Task: estimate the Boltzmann equation in r2SCAN+U, with Mg's mass set to 200 result for spinel magnesium chromite (temperature: 600, mass of: Mg, mass: 200.0) (remark: without scattering by spins).
Answer: κ_lat,b(600 K) from r²SCAN+U BTE calculations with the mass of one atomic species changed 15.46 W/m·K and phonon thermal conductivity in the c direction at 600 K from the BTE with r2SCAN+U force constants and an artificial mass for one element 15.46 W/m·K